First-principles data

calcite-type scandium orthoborate, neutral vacancy on the oxygen sublattice, O-rich / r2SCAN / defect formation enthalpy ΔH_f 6.91 eV
trigonal Cs2HfF6 (caesium hexafluorohafnate) [P-3m1] / G0W0 with the Bethe-Salpeter equation (from r2SCAN) / theoretical G0W0+BSE optical gap 9.33 eV / lowest direct excitonic transition energy from G₀W₀ and the Bethe–Salpeter equation 9.33 eV / theoretical excitonic binding energy entering the optical bandgap 2.51 eV
orthorhombic Cd4STe3 [Pmm2] / HSE06 / theoretical VBM–CBM gap 1.35 eV
PrCu4Ag [F-43m] / r2SCAN (remark: 4f moments left out) / magnetization M 0.00 μB/atom
orthorhombic FeGeMn4 [Cmmm] / r2SCAN / magnetization M 0.00 μB/atom
orthorhombic Co11SmTi [Imm2] / r2SCAN (remark: 4f moments left out) / max. atomic moment 1.97 Bohr magnetons / saturation magnetic polarisation J_s 1.24 T / magnitude of the spin polarisation of the Fermi-level density of states 41 % / ferromagnetic stabilization energy relative to the lowest competing magnetic order 102 meV per magnetic atom
tetragonal Ag2BeSiTe4 [I-4] / DD-r2SCANH with spin-orbit coupling / minimum direct energy gap less the fundamental gap with the dielectric-dependent hybrid DD-r²SCANH 0.18 eV
monoclinic Fe5Ge2 [C2/m] / r2SCAN / shear modulus 55 GPa / E-modulus 147 GPa
tetragonal Co3Pd2 [I4/mmm] / r2SCAN / magnetization M 1.30 μB/atom
monoclinic Fe3Ir2 [C2/m], dilute Cu dopant / r2SCAN / enthalpy of dissolution per Cu atom 0.24 eV / copper solution energy E_sol at saturation 0.24 eV / misfit volume of Cu 0.1 Å3 / excess of the dissolution enthalpy at saturation over its element-referenced value 0.00 eV
monoclinic Ag2HgPbSe2Te2 [C2] / HSE06+D3 / formation enthalpy -0.11 eV atom⁻¹
ZnIn2SnO6 [R3] / DD-r2SCANH with spin-orbit coupling / minimum direct energy gap less the fundamental gap with the dielectric-dependent hybrid DD-r²SCANH 0.03 eV
Sr3Ga2N4 [C2/c], start: r²SCAN / G₀W₀@r2SCAN / lowest direct r2SCAN+G0W0 bandgap 2.99 eV / lowest direct bandgap relative to the fundamental bandgap (one-shot GW from r2SCAN) 0.00 eV
trigonal Mg3S2Se [P-3m1] / r2SCAN / volumetric mass density 3.22 g cm⁻³ / energy relative to the most stable decomposition products 15 meV atom⁻¹ / cohesive energy (E_coh) 3.85 eV atom⁻¹
ErAsSe [P4/nmm], (001) surface / r2SCAN+rVV10 / surface energy γ 0.57 J/m2
zinc orthosilicate-III / r2SCAN / r2SCAN high-frequency relative permittivity 3.00
tetragonal BeP2Sn [I-42d] / r2SCAN / magnetization M 0.00 μB/atom
rhombohedral Ag2Mg3(10-17) [R-3m] / r2SCAN / surface energy γ 0.95 J/m2
monoclinic AgCrP2S6 (silver chromium thiophosphate) [C2/c] / r2SCAN+rVV10 / sliding barrier ΔE_slide 1.63 meV/Å^2 / energy barrier for interlayer sliding at the more resistant gap if two exist 1.63 meV/Å^2
Sr4InO5 [I4] / r2SCAN / mean atomic volume 16.8 Å3/atom
CaAl2O4 [P21/m], (010) surface / r2SCAN / VBM depth below vacuum 5.61 eV
rhombohedral OY3 [R-3c] / r2SCAN (remark: with most of the surface rearranged) / elongation of the equilibrium crystal shape 1.1 / Wulff shape flatness 1 / ⟨γ⟩_Wulff 0.967 J/m2 / energy of formation for a particle 5 nanometres in size -1.336 eV atom⁻¹ / equilibrium morphology sphericity 0.94
rhombohedral Ba6Ni5O15 [R32] / r2SCAN, for its lowest face / specific surface energy 0.73 J/m2
MgZnSnO4 [Imma] / r2SCAN / mean atomic volume 11.7 Å3/atom
Heusler Au2InTh / PBEsol / magnetization M 0.00 μB/atom
tetragonal As4MoTa4(210) [I4/m] / r2SCAN / work function 3.90 eV
orthorhombic Na3O6Sr2Ta [Fddd] / DD-RSH-CAM with spin-orbit coupling / theoretical VBM–CBM gap 7.16 eV
orthorhombic FeGd3O6 [Cmc21] / r2SCAN (remark: the magnetic order is undecided) / max. atomic moment 6.86 Bohr magnetons / saturation magnetic polarisation J_s 0.76 T / ferromagnetic stabilization energy relative to the lowest competing magnetic order -15 meV per magnetic atom
triclinic IrO32Sn8W7 [P1] / r2SCAN / theoretical VBM–CBM gap 0.37 eV
orthorhombic As4Mn5 [Cmc21] / r2SCAN / mean atomic volume 17.3 Å3/atom
lautite (AsCuS) / r2SCAN / theoretical VBM–CBM gap 0.00 eV
monoclinic Ba3La4O9(11-1) [Cc] / r2SCAN / surface energy γ 0.78 J/m2